Computed values

Sc2O3 [R3m], +1% uniaxial strain along [1-100] | WC | calculated band-gap energy 2.91 eV; vs expt.: unstrained Sc2O3 (Ia-3): band gap = 5.7 eV
tetragonal ordered Sc$_{0.5}$Al$_{0.5}$N [P4/mmm] | PBEsol0 | calculated band-gap energy 2.50 eV
SnSi5C6 [P3m1], -3% uniaxial strain along [1-100] | LDA | calculated band-gap energy 0.18 eV
trigonal CuScNF [P3m1] | HSEsol | calculated band-gap energy 2.31 eV
Ge2COS [Cc], +1.5% biaxial strain in the (001) plane | PBE0@PBE | calculated band-gap energy 3.02 eV
monoclinic Bi$_2$TaNbO$_8$ [Pm] | HSE06@PBE | calculated band-gap energy 3.46 eV
B3 MgO | PBEsol | calculated band-gap energy 3.50 eV; vs expt.: MgO (Fm-3m): band gap = 7.8 eV (direct)
CdPbSeTe [R3m] | HSE06@PBE | calculated band-gap energy 1.23 eV
rhombohedral Ge$_3$BiGaTe$_6$ [R3m], (0001) biaxial strain, ε = +2.4% | r2SCAN | calculated band-gap energy 0.00 eV
tetragonal TiTaCN [P4/mmm] | LAK | calculated band-gap energy 0.00 eV
W3MoSe6Te2 [P3m1], +1.5% biaxial strain in the (0001) plane, other dimensions held | PBE+D3(BJ) | calculated band-gap energy 0.60 eV
monoclinic ordered Sn$_{0.5}$Si$_{0.5}$Se$_2$ [C2], (010) biaxial strain, ε = -3% | PBEsol | calculated band-gap energy 0.86 eV
NaLiTaNbO6 [R3], +0.5% uniaxial strain along [1-100] | PBE | calculated band-gap energy 3.21 eV
alpha-Sn2P2O7 [P21/c], +1.5% biaxial strain in the (001) plane | LDA | calculated band-gap energy 3.30 eV
hexagonal NaYPd$_{10}$ [P6/mmm] | PBE | calculated band-gap energy 0.00 eV
CaMgH4 [P21/m] | HSE06@PBE | calculated band-gap energy 3.40 eV